Formula  System  Method  Remark  Result
m-HfO₂(001) between two TaN(001) contacts  Ta atom (bonded to 1 O at 2.02 Å and 5 N at 2.06 to 2.22 Å; bonded to the added O; 2.3 Å into the electrode from the electrode's outer plane) at interstitial O (3.4 Å into the electrode from the electrode's outer plane) in a stack  r2SCAN ΔSCF  atoms' shifts narrowly missed their lab check; one small model of the interface; the stack has a lower, rebuilt form; includes a wider rearrangement of the stack  shift in Ta 4f core-electron binding energy (CEBE) on going from TaF₅ gas (vacuum-level zero) to the solid (Fermi-level zero) -11.45 eV; Ta 4f XPS chemical shift from the mean line of the electrode interior in the defect-free stack 0.50 eV
amorphous Al2O3 between TaN(001) electrodes  mean line of the regular Ta atoms inside the electrode in a stack  PBEsol ΔSCF on r2SCAN geometries  one small model of the interface; the stack has a lower, rebuilt form  shift in Ta 4f core-electron binding energy (CEBE) on going from TaF₅ gas (vacuum-level zero) to the solid (Fermi-level zero) -11.34 eV